First-principles data

Formula & Symmetry & System & Method & Remark & Result \\
\hline
Zr-substituted 2H-MoSe2 (P63/mmc, 4.17% of Mo replaced, N_Zr = 6.7×10²⁰ cm⁻³) & - & ordered uncharged dopants in a bulk layered crystal, r2SCAN+rVV10-optimized lattice of the undoped material, spin-orbit effects ignored & LAK on r2SCAN+rVV10 geometries & not checked against measurements & doping-induced energy shift of the bottom level of the split CB edge manifold -0.011 eV; Bloch spectral weight of the lowest-lying level of the split CB edge 40 %; doping-induced shift of the second-lowest level of the split conduction band edge 0.055 eV; unfolding weight of the second CBM sublevel in order of increasing energy 31 %; doping-induced shift of the third-lowest sublevel of the split conduction band edge 0.113 eV; third-lowest split CB-edge level spectral weight 23 % \\
lone silver adatom on otherwise adsorbate-free β-Si3N4(0001) & - & - & DFT-PBEsol & the same calculation in r2SCAN+rVV10 missed its lab check on metal adatoms; it lies within the top layers, so is no ordinary adatom; the surface is metastable, as it has a lower form & adsorption energy relative to the free atom (negative = bound) -2.422 eV \\
reaction Al(dmap)I* → AlI* + dmap* on Al-terminated NiAl(100) & - & dmap: 1-dimethylamino-2-propoxide & rev-vdW-DF2 & this method missed its lab check; the barrier may be far too high, as the path may not begin at the reactant's lowest pose; DFT didn't follow the whole path & activation barrier relative to the adsorbed reactant 0.72 eV \\
monoclinic HfO2 & - & silicon substituting for hafnium next to the copper interstitial (Si(Hf)–Cu(i)), charge +2, spin 1/2, about C1 symmetry, nucleus: Cu with 5 O at 1.91 to 2.24 Å, 1 Si at 2.52 Å and 1 Hf at 2.74 Å, part of the defect and with the most spin & PBEsol on HSE06 geometries & - & Voronoi atomic spin population ρ 0.534 electrons \\
alpha-Al2O3 & R-3c & hafnium substituting for aluminum next to lanthanum substituting for aluminum (Hf(Al)–La(Al)), charge +2, spin 1/2, about C1 symmetry, nucleus: Al with 6 O at 1.78 to 2.03 Å, 1.97 Å from the atom with the most spin & r2SCAN on HSE06 geometries & the isotropic part lacks core polarization & isotropic hyperfine parameter a for ²⁷Al -11.9 MHz; axial part b of the aluminum-27 hyperfine interaction (A∥ = A_iso + 2b) 0.62 MHz \\
amorphous In2O3 & - & reaction In-O + HCl → In-Cl + H-O of one molecule with one In-O bond, at one 2.02 Å bond picked for a low product, with the attacked In bonded to 5 O, and the leaving O to 3 In at angles of 91° and 119° to the bond, in the product & r2SCAN+rVV10 & a learned potential made the glass; other bonds change too; the molecule falls apart with no barrier; the attacked bond doesn't fully break & separation between the In under attack and the departing O 2.23 Å; distance between the attacked In and the Cl of the molecule 2.78 Å; distance between the attacking molecule's chlorine and the transferring hydrogen 3.52 Å; distance d(O–H) between the leaving and transferred atoms 1.00 Å \\
TaSi2 & P6222 & antimony interstitial (Sb(i)) & PBEsol on r2SCAN geometries & not checked against measurements; it pushes an atom of Si off its site & E_sol(Sb) vs. bulk Sb 5.69 eV \\
initially bare InP(110), after adsorbing 12.2 I per nm² & - & removal of one surface atom as InI3(g), 1.47 nm² cell & r2SCAN+rVV10 & not checked against measurements; a lower structure may exist; a rebuilt layer, which a real surface needn't reach; an upper bound & ΔE_rem (minimum over sites found, any ligands supplied by the surface) 1.64 eV \\
Ge & - & substitutional arsenic next to substitutional phosphorus (As(Ge)–P(Ge)), at the measured lattice, charge 0, C3v symmetry, local vibrational mode: the only one, 2-fold degenerate & DFT-r2SCAN & - & mode kinetic energy fraction on the defect P 0.78; maximum kinetic energy distribution (KED) fraction among the 3 germanium atoms 2.33 Å from the defect's phosphorus 0.07; fraction of the mode's kinetic energy on a Ge atom 2.33 Å from the defect's P atom (2nd largest fraction among 3 such atoms) 0.07; 3rd highest kinetic energy distribution (KED) fraction among the 3 germanium atoms 2.33 Å from the defect's phosphorus 0.07 \\
Si(100)-(2×1), with one H on each dimer atom & - & surface Si atom (bonded to 3 Si, and to V of the adsorbate; 0.1 Å below the adsorbate-free surface's top heavy atom) beside the adsorbed product of the step Si-H* + VOCl3 → Si-VOCl2* + HCl, coverage 0.85 per nm² & r2SCAN ΔSCF on r2SCAN+rVV10 geometries & its lab check passed, but had no case like this; the product may have lower forms & EB(Si 2p3/2) (adsorbate-free surface E_vac = 0, calibrated to one experimental line) 103.88 eV; Si 2p3/2 chemical shift referenced to the substrate's own Si 2p3/2 line 0.04 eV; initial-state Si 2p3/2 chemical shift referenced to the substrate signal 0.03 eV; final-state (screening) contribution to the Si 2p3/2 binding energy shift from the substrate line 0.01 eV \\
amorphous In-Ga-Zn oxide (In:Ga:Zn = 2:1:3) & - & Zn atom (bonded to 4 O; 2.82 Å from the defect) at interstitial H (charge -1; as a hydroxyl; nearest metals Zn at 2.3 Å, Zn at 2.3 Å, Zn at 2.5 Å, Zn at 2.6 Å and Zn at 2.8 Å) & LAK on r2SCAN geometries & such values missed their lab check; a learned potential made the glass; metals trap two of the electrons, and in HSE06 such forms are almost never as stable as charge +1; includes a lasting rearrangement of the glass & ⁶⁷Zn quadrupolar coupling constant C_Q 23.9 MHz \\
clean AlN(10-10) & - & Si atom (in Cl2HSi; bonded to H and 2 Cl, and to N of the surface) of reacted SiHCl3 (split into Cl2HSi (on Al and N) and Cl (on Al)), surface coverage 1.08 nm⁻² & r2SCAN on r2SCAN+rVV10 geometries & other products may be lower & atoms-in-molecules (AIM) charge on Si in the ground state 2.81 e; Si Bader charge (core-hole state, incl. hole charge) 2.23 e; Bader electrons gained by the adsorbate upon core-hole creation (overestimates the charge transfer) 0.44 \\
chlorine-on-oxygen substitutional defect in amorphous indium-gallium-zinc oxide (In:Ga:Zn molar ratio of 2:1:1) & - & - & DFT-r2SCAN & a learned potential made the glass; not checked against measurements; the sites that gave a value needn't be typical & standard deviation over sites of the Fermi level, counted upwards from the conduction band minimum, at which the ion takes two electrons and parts into a neutral O vacancy and a distant ion (charge +1) 0.32 eV \\
rutile (TiO2) & - & technetium substituting for titanium (Tc(Ti)), charge -2, spin 3/2, about Cs symmetry, nucleus: Ti with 6 O at 1.87 to 2.02 Å, 3.56 Å from the atom with the most spin & PBEsol on HSE06 geometries & hardly checked against measurements for such a metal; this charge is never the stable one; much of the isotropic part may be the PAW potential's error; the orbital term is left out, and may be large & isotropic hyperfine parameter a for ⁴⁷Ti 1.44 MHz \\
Sc at the Σ13 (510)[001] symmetric tilt grain boundary in bcc Mo & - & substituting for Mo, 3.95 solute atoms per nm² & LAK + Landauer transport & the same calculation in r2SCAN missed its lab check on pure metals' clean boundaries; may not be converged & increase in resistance-area product over the clean boundary 0.35 fΩ m²; specific resistance (resistance × area) 0.975 fΩ m²; R̄ 53.8 %; G/A (Landauer) 0.5519 ×10¹⁵ S/m² \\
a-InGaZnO (In:Ga:Zn = 4:1:1) & - & O atom (bonded to 3 In; 2.81 Å from the defect) at an O vacancy holding one H (charge -1; as H on metal; the missing O was bonded to 3 In; nearest metals In at 2.0 Å, In at 2.1 Å, In at 2.3 Å, In at 3.1 Å and In at 3.3 Å) & DFT-r2SCAN & such values missed their lab check; a learned potential made the glass; metals trap two of the electrons, and in HSE06 such forms are almost never as stable as charge +1; includes a lasting rearrangement of the glass & C_Q(¹⁷O) 4.67 MHz; electric field gradient asymmetry parameter 0.45 \\
reaction Ir(MeCp)(chd)* → Ir(MeCp)* + chd* on Ir(211) precovered with 5.5 H per nm² & - & 1.82 nm² cell, chd: 1,3-cyclohexadiene & optB88-vdW//rev-vdW-DF2 & the same calculation in rev-vdW-DF2 missed its lab check on clean surfaces' barriers; the clean surface's value is doubtful & transition-state energy relative to that on the clean surface, both referenced to the gas phase 1.21 eV \\
a-InGaZnO (In:Ga:Zn = 2:1:2) & - & O atom (bonded to 2 In and 1 Ga; 3.27 Å from the defect) at an O vacancy with one H 2.2 Å away (charge -1; as H on metal; the missing O was bonded to 1 In and 3 Zn; the metals nearest to the vacant site are Zn at 1.5 Å, In at 1.9 Å, Zn at 2.4 Å, Zn at 2.5 Å and Zn at 3.7 Å) & LAK on r2SCAN geometries & such values missed their lab check; a learned potential made the glass; metals trap two of the electrons, and in HSE06 such forms are almost never as stable as charge +1 & C_Q(¹⁷O) 4.17 MHz \\
a-InGaZnO (In:Ga:Zn = 1:3:6) & - & O atom (neighbours Zn at 1.91 Å (which has 4 O), In at 2.09 Å (5 O), In at 2.10 Å (5 O); 1.72 Å from the defect) at an O vacancy (charge +2; the missing O was bonded to 3 In and 1 Zn; nearest metals Zn at 2.4 Å, In at 2.4 Å, In at 2.5 Å, In at 2.7 Å and In at 2.9 Å) & DFT-r2SCAN & such values missed their lab check; a learned potential made the glass; includes a lasting rearrangement of the glass & C_Q(¹⁷O) 5.04 MHz; electric field gradient asymmetry parameter 0.17 \\
amorphous indium gallium oxide with an atomic In:Ga ratio of 1:2 & - & Ga atom (neighbours O at 1.78, 1.90 and 1.97 Å; H at 1.54 Å; nearest metal Ga at 2.94 Å; 1.54 Å from the defect) at an O vacancy with one H 4.3 Å away (charge +1; as H on metal; the missing O was bonded to 1 In and 2 Ga; the metals nearest to the vacant site are Ga at 1.9 Å, In at 2.0 Å, Ga at 2.3 Å, In at 2.9 Å and Ga at 3.5 Å) & LAK ΔSCF on r2SCAN geometries & not checked against measurements; a learned potential made the glass; without the cell's charged background, about 0.2 eV higher per unit of positive charge & Ga 2p BE shift vs. mean Ga BE of the defect-free film -0.02 eV \\
GaN & - & boron substituting for gallium next to magnesium substituting for gallium (B(Ga)–Mg(Ga)), charge 0, C1 symmetry, local vibrational mode: the 4th highest of 9, mostly of atoms other than the defect's B, in a phonon gap & DFT-r2SCAN & its lab check passed, but had no case like this & harmonic vibrational wavenumber 517 cm⁻¹ \\
O vacancy with 2 N in place of 2 O beside it near the interface of amorphous ZrO2 on amorphous Al2O3 & - & in the amorphous Al2O3, 0.1 Å away from interface 1 & HISS & one site in one model; involves a charge at which two N have bonded as N2 or its anion; a nearby site is lower; a lower state of another sort isn't counted; includes a wider rearrangement of the stack; an unsure charge correction; the same calculation in HSE06 missed its lab check & E(+6/+4) − EV, with EV of amorphous ZrO2 2.75 eV \\
[WO3(C2H4O2)(H2O)]²⁻ anion in water & - & octahedral, singlet, ligand bound by 2 alcohol O; ligand, in any protonation state: ethylene glycol & ωB97M-V/SMD//B3LYP-D4 with 12 explicit outer waters & - & combined IAO charge of all outer-sphere H2O molecules -0.53 e \\
reaction Mo(N(CH3)2)2* → Mo(N(CH3)2)* + N(CH3)2* on Mo/Si-terminated tetragonal MoSi2(110) & - & - & RPBE//rev-vdW-DF2 & this method puts whole depositions too far uphill & reaction energy with each species adsorbed separately 0.45 eV \\
clean InAs(110) & - & S atom (in SH; bonded to H, and to In of the surface) of the adsorbed product of the step H2S → SH* + H* (H2S dissociates at a bond to H), surface coverage 0.64 nm⁻² & r2SCAN ΔSCF on r2SCAN+rVV10 geometries & not checked against measurements; the product may have lower forms & S 2p3/2 chemical shift referenced to the sulfur atom bonded to 2 H in the free H2S molecule -4.19 eV; S 2p3/2 CLS in the initial-state approximation, relative to S bonded to 2 H in an isolated H2S molecule -0.98 eV; final-state contribution to the S 2p3/2 core-level shift relative to S bonded to 2 H in gas-phase H2S -3.21 eV \\
Si2H6(ad) → SiH3SiH2(ad) + H(ad) on Co/Si-terminated CoSi(100) precovered with 8.5 × 10¹⁴ Cl atoms/cm² & - & slab area 1.17 × 10⁻¹⁴ cm² per cell & RPBE//rev-vdW-DF2 & the layer rearranges into a higher form than its reference, and a lower one may exist & saddle-point energy with respect to the gaseous reactant 2.38 eV \\
hydrolysis of the In–N bond in the InN cluster model In(OH)F(H2O)-NHIn(OH)2(H2O) by H2O in aqueous solution & - & extra explicit H2O: 3, medium: pure water, reaction: hydrolysis & LC-ωPBE-D3(BJ)/SMD//B3LYP-D4 & this method missed its lab check; the change with temperature is unreliable; the metal has fewer neighbors than in many solids, so may react far more easily than its film; the metal may hold too few waters; ωB97M-V's barriers on metals are below measured ones; forms with a further bridge, which can be much lower, were left out & decadic logarithm of the Eyring–Polanyi rate per bond in s⁻¹ at 80 °C in neat water 3.2 \\
zinc-blende GaAs & F-43m & Ga on As's site next to a vacancy of As, net spin 1 μB at charge -2 and 0 μB at charge -3, in a metastable form at charge -2 & DFT-HSE06 & one charge is never the lowest (negative U); the same atoms are lower as another defect; such values missed their lab check & emission FWHM at 0 K for hole capture in charge state -3 0.10 eV \\
saddle point for the gas-phase Ta(NH2)2Cl3 + NH3 → Ta(NH2)3Cl2 + HCl protonolysis reaction & - & singlet-state reaction & ωB97X-D3(BJ) & - & magnitude of the imaginary vibrational frequency 454 cm⁻¹; net charge of the first reactant fragment from Hirshfeld population analysis -0.06 e \\
hexagonal La2O3 & P-3m1 & aluminum substituting for lanthanum next to nitrogen substituting for oxygen (Al(La)–N(O)), charge +2, spin 1/2, on the O site with 4 La at a mean 2.39 Å, about C1 symmetry, nucleus: La with 7 O at 2.33 to 2.82 Å and 1 N at 2.88 Å, 2.88 Å from the atom with the most spin & PBEsol on HSE06 geometries & the isotropic part lacks core polarization & A_iso(¹³⁹La) -12.2 MHz; anisotropic ¹³⁹La hyperfine coupling constant b (A∥ = a + 2b) 4.05 MHz \\
TiSi2 & Fddd & freestanding 1.24 nm thick membrane with (111) surface orientation, made, a < b < c setting, 20 atomic layers, Si-terminated on both faces with the cut 0.28 Å above the next Si layer, ordered O adlayer of 4.4 atoms/nm² on the top face, 300 K, current along [1-10] & RPBE on rescaled r2SCAN geometries & not checked against measurements; partly reconstructed from the ideal cut & width-normalised ballistic conductance for a chemical potential shift of -0.2 eV 7.39 G₀/nm; width-normalised ballistic conductance for a chemical potential shift of -0.1 eV 6.70 G₀/nm; width-normalised ballistic conductance for a chemical potential shift of +0.1 eV 5.90 G₀/nm; width-normalised ballistic conductance for a chemical potential shift of +0.2 eV 5.05 G₀/nm \\
Re_i in amorphous Zr41Si11N48 & - & optimized from starting points in the largest free-volume pockets, avg. over sites & DFT-r2SCAN & this method missed its lab check; a learned potential made the glass; some hops don't start from their lowest state; single hops understate the barrier to diffusion & activation energy of the lowest-barrier elementary jump 1.31 eV; solution energy at the saddle point of the lowest-barrier hop, relative to bulk Re 3.04 eV \\